First-principles data

* Ba2Cu3O4Br2 (I4/mmm, No. 139): rev-vdW-DF2 (remark: the magnetic order is undecided) magnetization M 0.07 Bohr magnetons per atom
* cesium palladium chloride Cs2PdCl4 (I4/mmm, No. 139): HSEsol magnetization M 0.00 Bohr magnetons per atom
* Mn-Ni-Be compound Mn3Ni5Be8 (I4/mmm, No. 139): r2SCAN+rVV10 magnetization M 0.46 Bohr magnetons per atom
* sodium telluride NaTe (P21/c, No. 14): r2SCAN+rVV10 magnetization M 0.00 Bohr magnetons per atom
* HfTaTeI7 (P2): r2SCAN+D4 magnetization M 0.00 Bohr magnetons per atom
* Lu-Be-Ga compound LuBeGa (P63/mmc, No. 194): DFT-r2SCAN magnetization M 0.00 Bohr magnetons per atom
* Tl2OsO2Cl4 (I4/mmm, No. 139): r2SCAN+rVV10 magnetization M 0.00 Bohr magnetons per atom
* lutetium iron sulfide Lu2FeS4 (I41/amd, No. 141): DFT-r2SCAN magnetization M 0.00 Bohr magnetons per atom
* Sr2VSi2O8 (P4bm, No. 100): r2SCAN+U (remark: the magnetic order is undecided) magnetization M 0.00 Bohr magnetons per atom
* V2OF3 (P21, No. 4): r2SCAN+U magnetization M 0.83 Bohr magnetons per atom
* Zn2SiO4 phase II: DFT-r2SCAN magnetization M 0.00 Bohr magnetons per atom
* lanthanum lutetium telluride LaLuTe3 (Cmcm, No. 63): BEEF-vdW magnetization M 0.00 Bohr magnetons per atom